an O vacancy with added N near the interface of amorphous HfO2 on amorphous In3GaZn2O8, 0.0 Å into the amorphous HfO2 from interface 2 by hybrid DFT (HSE06) (remark: one site in one model; includes a wider rearrangement of the stack; this method missed its lab check) => E(+4/+2) − E_V, with E_V of amorphous In3GaZn2O8 1.28 eV
O interstitial near the amorphous Al2O3/amorphous In3GaZn2O8 interface, depth 2.6 Å in amorphous In3GaZn2O8 measured from interface 2, bonds to 1 O and 1 Zn in the +1 charge state and to 1 Ga, 1 In and 1 Zn in the -2 state by DFT (r2SCAN) (remark: one site in one model; a metastable level in HSE06; the glass itself may hold the carrier; its depth differs with its charge; the same calculation in HSE06 missed its lab check) => E(0/-1) − E_V, with E_V of amorphous In3GaZn2O8 0.44 eV, E(-1/-2) − E_V, with E_V of amorphous In3GaZn2O8 0.53 eV